When anatase TiO2 with 2 La for Ti and 2 Cl for O in 8 formula units (lowest arrangement found, stress-free, space group P-1) is calculated with r²SCAN+rVV10 (remark: not checked against measurements; the anatase cell is probably only metastable; the anatase cell is partly reconstructed), the share of O in the valence band edge is 0.90, the share of Ti in the valence band edge is 0.06, the share of Ti in the conduction band edge is 0.93 and the share of O in the conduction band edge is 0.06. We ran r2SCAN on the Bi_Mg defect in cubic MgO (Fm-3m) (charge +1) and found that its displacement of Bi from the lattice site is 0.00 Å. We ran HSE06 ΔSCF on an O atom (bonded to 4 Al at 1.80 to 1.98 Å; 2.4 Å into the amorphous Al2O3 from the interface) in a stack of all-amorphous Al2O3-on-Si3N4 stack (remark: atoms' shifts narrowly missed their lab check; one small model of the interface) and found that its core-level O 1s binding-energy shift (relative to the mean line inside the amorphous Al2O3) is 0.51 eV. When the Mg_Si-H_i complex in low quartz (SiO2) (net spin 1 μB at charge 0 and 0 μB at charge -1) is calculated with DD-r²SCAN + one-dimensional multiphonon theory with HSE06 coupling (remark: from an extrapolated curve; other routes probably dominate; near or past the s-wave limit, so it only shows fast capture; such values missed their lab check badly, and real capture can be far faster), the direct multiphonon capture cross-section at 300 K (hole capture at charge -1) is 1.9e-19 cm².